Computed values

* Lu$_2$O$_2$ICl [P4mm]: rev-vdW-DF2 enthalpy of formation -2.94 eV/atom
* La$_2$GeSiSe [R3m]: r2SCAN+rVV10 enthalpy of formation -1.39 eV/atom